Calculated properties

compound; system; method; remark; monolayer thickness (from the uncoated surface's top atom to the molecules', not counting H) [Å]
bare monoclinic ZrO2(-111) substrate; ordered monolayer of the sulfonic acid C10H5F17O3S (R-SO3H → RSO3* + H*, R = 1H,1H,2H,2H-perfluorodecyl, H* on a surface anion), Γ = 2.25 molecules nm⁻², 1/cell; rev-vdW-DF2; this kind of calculation missed its lab check; 10.1
bare NiAl(110) surface; ordered monolayer of C6H6O (R-OH → RO* + ½ H2, R = phenyl), Γ = 4.33 molecules nm⁻², 2/cell; rev-vdW-DF2; this kind of calculation missed its lab check; 5.5
pristine (110) surface of rutile TiO2; ordered monolayer of the sulfonic acid C6H6O3S (R-SO3H → RSO3* + H*, R = phenyl, H* on a surface anion), Γ = 2.61 molecules nm⁻², 1/cell; rev-vdW-DF2; "this kind of calculation missed its lab check; sensitive to the slab's thickness"; 4.4
bare wurtzite ZnO(10-10); ordered monolayer of the phosphonic acid C11H25O4P (R-PO(OH)2 → RPO3H* + H*, R = 11-hydroxyundecyl, H* on a surface anion), Γ = 3.98 molecules nm⁻², 2/cell; rev-vdW-DF2; "this kind of calculation missed its lab check; a proton has passed between the heads, so the equation gives their average form"; 13.9
bare AlN(10-10); ordered monolayer of the carboxylic acid C12H24O3 (R-COOH → RCOO* + H*, R = 11-hydroxyundecyl, H* on a surface anion), 2.59 molecules per nm², 2 per cell; rev-vdW-DF2; this kind of calculation missed its lab check; 8.9
clean Ni(111); ordered monolayer of the carboxylic acid C12H24O3 (R-COOH → RCOO* + ½ H2, R = 11-hydroxyundecyl), Γ = 5.5 molecules nm⁻², 2/cell; rev-vdW-DF2; this kind of calculation missed its lab check; 16.4
bare GaN(10-10) surface; ordered monolayer of the carboxylic acid C8H8O2 (R-COOH → RCOO* + H*, R = benzyl, H* on a surface anion), Γ = 4.06 molecules nm⁻², 2/cell; rev-vdW-DF2; this kind of calculation missed its lab check; 6.9
H-capped diamond(111), each top C atom bonded to exactly one H; ordered monolayer of the alkyne C14H26 (C-H* + R-C≡CH → C-CH=CHR*, R = dodecyl), Γ = 4.56 molecules nm⁻², 1/cell; rev-vdW-DF2; this kind of calculation missed its lab check; 14.8
bare TiN(100) surface; ordered monolayer of the thiol C7H8S (R-SH → RS* + ½ H2, R = benzyl), Γ = 3.74 molecules nm⁻², 1/cell; rev-vdW-DF2; this kind of calculation missed its lab check; 6.2
α-SiO2(0001) (quartz) bearing 9.7 geminal Si-OH groups per nm²; ordered monolayer of the silanetriol C6H3F5O3Si (O-H* + R-Si(OH)3 → O-Si(OH)2R* + H2O, R = pentafluorophenyl), Γ = 2.44 molecules nm⁻², 1/cell; rev-vdW-DF2; "this kind of calculation missed its lab check; the silanes aren't cross-linked"; 5.8
clean Ag(111); ordered monolayer of the alkyne C20H38 (R-C≡CH → RCC* + ½ H2, R = octadecyl), Γ = 5.56 molecules nm⁻², 2/cell; rev-vdW-DF2; this kind of calculation missed its lab check; 24.3
clean Ta(110); ordered monolayer of the sulfonic acid C8H18O3S (R-SO3H → RSO3* + ½ H2, R = octyl), Γ = 4.35 molecules nm⁻², 1/cell; rev-vdW-DF2; this kind of calculation missed its lab check; 11.4
clean Rh(111); ordered monolayer of the sulfonic acid C4H10O3S (R-SO3H → RSO3* + ½ H2, R = butyl), Γ = 3.22 molecules nm⁻², 1/cell; rev-vdW-DF2; this kind of calculation missed its lab check; 5.4
Ge(111), with one H on each top Ge atom; ordered monolayer of the alkene C20H40 (Ge-H* + R-CH=CH2 → Ge-CH2CH2R*, R = octadecyl), 3.61 molecules per nm², 1 per cell; rev-vdW-DF2; this kind of calculation missed its lab check; 17.0
clean hexagonal La2O3(0001); ordered monolayer of the alcohol C4H10O (R-OH → RO* + H*, R = butyl, H* on a surface anion), Γ = 3.74 molecules nm⁻², 2/cell; rev-vdW-DF2; "this kind of calculation missed its lab check; includes a rearrangement of the surface"; 4.8
bare ZrN(100) surface; ordered monolayer of the phosphonic acid C12H27O3P (R-PO(OH)2 → RPO3H* + ½ H2, R = dodecyl), Γ = 3.82 molecules nm⁻², 2/cell; rev-vdW-DF2; this kind of calculation missed its lab check; 13.6
bare RuO2(110); ordered monolayer of the amine C6H7N (R-NH2 → RNH2*, R = phenyl), 3.4 molecules per nm², 2 per cell; rev-vdW-DF2; "this kind of calculation missed its lab check; r2SCAN+rVV10's magnetism here may be an artefact; without spin, though the layer may be magnetic"; 3.8
pristine (110) surface of rutile GeO2; ordered monolayer of the thiol C18H38S (R-SH → RS* + H*, R = octadecyl, H* on a surface anion), Γ = 4.2 molecules nm⁻², 3/cell; rev-vdW-DF2; "this kind of calculation missed its lab check; sensitive to the slab's thickness; not every molecule is bonded to the surface; protons moved, so the layer isn't quite the equation's product"; 18.9
bare Pt(111); ordered monolayer of the phosphonic acid C11H25O4P (R-PO(OH)2 → RPO3H* + ½ H2, R = 11-hydroxyundecyl), 3.75 molecules per nm², 1 per cell; rev-vdW-DF2; this kind of calculation missed its lab check; 12.7
bare RuAl(110) surface; ordered monolayer of the carboxylic acid C8H8O2 (R-COOH → RCOO* + ½ H2, R = benzyl), Γ = 3.19 molecules nm⁻², 2/cell; rev-vdW-DF2; "this kind of calculation missed its lab check; r2SCAN+rVV10's magnetism here may be an artefact; a ring has leant over, and binds through its carbons"; 4.6
bare β-Mo2N(001); ordered monolayer of the thiol C6H6S (R-SH → RS* + ½ H2, R = phenyl), 3.69 molecules per nm², 2 per cell; rev-vdW-DF2; "this kind of calculation missed its lab check; r2SCAN+rVV10's magnetism here may be an artefact; a ring has leant over, and binds through its carbons"; 4.4
clean Co(0001); ordered monolayer of the carboxylic acid C11H5F17O2 (R-COOH → RCOO* + ½ H2, R = 1H,1H,2H,2H-perfluorodecyl), Γ = 3.81 molecules nm⁻², 2/cell; rev-vdW-DF2; this kind of calculation missed its lab check; 15.5
pristine (110) surface of rutile SnO2; ordered monolayer of the carboxylic acid C12H24O3 (R-COOH → RCOO* + H*, R = 11-hydroxyundecyl, H* on a surface anion), Γ = 2.33 molecules nm⁻², 1/cell; rev-vdW-DF2; "this kind of calculation missed its lab check; sensitive to the slab's thickness"; 7.9
bare monoclinic HfO2(001); ordered monolayer of the sulfonic acid C10H5F17O3S (R-SO3H → RSO3* + H*, R = 1H,1H,2H,2H-perfluorodecyl, H* on a surface anion), 3.79 molecules per nm², 1 per cell; rev-vdW-DF2; this kind of calculation missed its lab check; 14.6
clean Nb(110); ordered monolayer of the phosphonic acid C4H11O3P (R-PO(OH)2 → RPO3H* + ½ H2, R = butyl), Γ = 5.21 molecules nm⁻², 2/cell; rev-vdW-DF2; this kind of calculation missed its lab check; 8.0
clean Ir(111); ordered monolayer of the amine C18H39N (R-NH2 → RNH2*, R = octadecyl), Γ = 3.93 molecules nm⁻², 1/cell; rev-vdW-DF2; this kind of calculation missed its lab check; 17.8
bare Al(111); ordered monolayer of the carboxylic acid C3H6O2 (R-COOH → RCOO* + ½ H2, R = ethyl), 4.84 molecules per nm², 1 per cell; rev-vdW-DF2; this kind of calculation missed its lab check; 4.1
clean Au(111); ordered monolayer of the amine C18H39N (R-NH2 → RNH2*, R = octadecyl), Γ = 5.49 molecules nm⁻², 2/cell; rev-vdW-DF2; "this kind of calculation missed its lab check; without the herringbone reconstruction; not every molecule is bonded to the surface"; 24.4
bare (1-102)-oriented α-Al2O3 substrate; ordered monolayer of the carboxylic acid C13H26O2 (R-COOH → RCOO* + H*, R = dodecyl, H* on a surface anion), Γ = 2.74 molecules nm⁻², 2/cell; rev-vdW-DF2; this kind of calculation missed its lab check; 9.6
clean Cu(110); ordered monolayer of the amine C10H6F17N (R-NH2 → RNH2*, R = 1H,1H,2H,2H-perfluorodecyl), Γ = 2.79 molecules nm⁻², 1/cell; rev-vdW-DF2; this kind of calculation missed its lab check; 11.5
bare CoSi2(111), ending in a Si-Co-Si trilayer; ordered monolayer of the carboxylic acid C11H5F17O2 (R-COOH → RCOO* + ½ H2, R = 1H,1H,2H,2H-perfluorodecyl), 2.34 molecules per nm², 2 per cell; rev-vdW-DF2; this kind of calculation missed its lab check; 10.9